HSE06 (VASP) predicts that atomic oxygen on a +3% strained Nb(110) surface has an adsorption energy of oxygen at a coverage of 1/4 ML of -5.46 eV and a work function shift at 1/4 ML coverage of -0.31 eV.
r2SCAN meta-GGA gives As-doped a-Ti<sub>0.62</sub>Si<sub>0.38</sub>/Si contact sample 2 (dopant on Si site 4, layer 2, coordination: 1 Ti + 4 Si) a dopant-induced volume change of 7.68 Å3, a residual energy E<sub>res</sub> after removing the dopant of 0.00029 eV and an abs(ΔV) remaining after removal of the dopant of 0.022 Å3.
HSE06+SOC predicts that the a-Ti<sub>0.50</sub>Si<sub>0.50</sub>/Si contact with Si-site Se in the film (wide sample #5, site #14, neighbors 5 × Ti, 3 × Si) has an energy of segregation from the bulk of -1.58 eV and a ΔΦ<sub>Bn</sub> of -0.0033 eV.
PET-MAD (a learned potential) gives a (10-14) grain boundary in Ru, second form, with O in hole 2 and C in hole 3 and C for its tight atom a per-defect segregation energy of -1.09 eV, a grain boundary formation energy of -0.285 J m⁻² and a volume expansion per unit boundary area of 0.700 Å.
a tunnelling model on r²SCAN (VASP, relaxed) predicts that an amorphous Ti<sub>0.50</sub>Si<sub>0.50</sub> contact on Si (sample 6) with S in place of the Si atom at site 1 in the film (adjacent to 2 Ti and 4 Si) has a log₁₀[ρ<sub>c</sub>/(Ω cm²)] of -9.35.
a tunnelling model on r²SCAN (VASP, relaxed, spin orbit: False) gives Si-site Sb at the junction of amorphous Ti<sub>0.50</sub>(Si,Ge)0.50 with Si<sub>0.5</sub>Ge<sub>0.5</sub> (sample no. 2, layer 5, site no. 1, local environment: 2 Ge, 2 Si) a log₁₀[ρ<sub>c</sub>/(Ω cm²)] of -9.54.
PET-MAD (a learned potential) predicts that a Σ3 twist (110) grain boundary in Cu with C for its roomy atom and S for its tight atom has a per-defect segregation energy of -0.449 eV and a volume expansion per unit boundary area of 0.978 Å.
kinetic Monte Carlo on r²SCAN (VASP) predicts that O/Mo(1 ML)/W(110) (3 L O<sub>2</sub> dosed at 300 K) has an oxygen coverage of 0.094 ML.
PET-MAD (a learned potential) predicts that a Σ3(111) grain boundary in Mo with O at interstitial sites 1 and 3 (2-fold supercell) has a per-defect segregation energy of -1.95 eV and a volume expansion per unit boundary area of 0.592 Å.
PET-MAD (a learned potential) predicts that the Mo Σ5(310) GB with S_i (site 1) + O_Mo (tight site) has a per-defect segregation energy of -2.18 eV, a grain boundary formation energy of -2.79 J m⁻² and a volume expansion per unit boundary area of 1.62 Å.
OrbMol (a learned potential, on PBE0 structures) gives the reaction in which Al(CH<sub>3</sub>) inserts into the bond between H<sub>3</sub>Si and chlorine a dissociation energy of the complex back to reactants of 12.03 kJ mol⁻¹ and an E(products) − E(reactants) of -181.59 kJ mol⁻¹.
r²SCAN (VASP) predicts that atomic oxygen on a -4.8% strained Mo(110) surface has an adsorption energy of oxygen at a coverage of 1/4 ML of -4.24 eV, a differential O adsorption energy from 1/4 to 1/2 ML of -3.82 eV and an adsorption energy of oxygen on increasing the coverage from 1/2 to 1 ML of -3.30 eV.
PET-MAD (a learned potential) predicts that O2 on a monolayer of Zn on Cu(111), bare has an O<sub>2</sub> dissociation activation energy E<sub>a</sub> of 0.00 eV and a dissociative ΔE<sub>ads</sub> of O<sub>2</sub> of -5.50 eV.
HSE06+SOC predicts that Al-doped a-Ti<sub>0.50</sub>Si<sub>0.50</sub>/Si contact sample 7 (dopant on Si site 3, layer 2, coordination: 1 Ti + 4 Si) has an energy of segregation from the bulk of -1.38 eV and a ΔΦ<sub>Bn</sub> of 0.270 eV.
OrbMol (a learned potential, on PBE0 structures) predicts that the elimination of HCOF from F<sub>3</sub>Si-OCHF<sub>2</sub> has an activation energy E<sub>a</sub> of 1.256 eV and a net energy change on reaction of -0.245 eV.
PET-MAD (a learned potential, unrelaxed) gives silicon contacted by amorphous Ti<sub>0.50</sub>Si<sub>0.50</sub> (wide sample 4) with In in place of Si at site 2 of plane 2 (4 neighboring Si atoms) an energy of segregation from the bulk of -0.972 eV.